Calculated properties

When FeCo3 (P4/mmm) is calculated with r2SCAN, the formation energy is -0.1 eV/atom.
We ran r2SCAN+rVV10 on ThOsBr (P4/nmm) and found that its formation energy is -0.8 eV/atom.
When rhombohedral Gd$_{2}$Pt$_{15}$Cd$_{3}$ (R$\bar{3}$m) is calculated with r2SCAN, the formation energy is -0.5 eV/atom.
We ran r2SCAN on Mg3B4 (P6/mmm) and found that its formation energy is -0.1 eV/atom.
When rhombohedral Tl$_{3}$SeF (R3c) is calculated with r2SCAN, the formation energy is -1.0 eV/atom.
We ran r2SCAN on hexagonal CaMn$_{3}$Si$_{2}$ (P6/mmm) and found that its formation energy is -0.3 eV/atom.
When LaMn2Ni3 (Amm2) is calculated with r2SCAN, the formation energy is -0.2 eV/atom.
We ran r2SCAN on tetragonal LiNiN (P4/mmm) and found that its formation energy is -0.1 eV/atom.
We ran r2SCAN+U on Co2P2O7 (C2/m) and found that its formation energy is -2.1 eV/atom.
We ran r2SCAN on tetragonal CaPt$_{3}$Ge (P4mm) and found that its formation energy is -0.8 eV/atom.
We ran HSE06 on CuZn2InS4 (Pmn21) and found that its formation energy is -0.8 eV/atom.
We ran PBE on orthorhombic ZrGeTe$_{4}$ (Cmc2$_{1}$) and found that its formation energy is -0.5 eV/atom.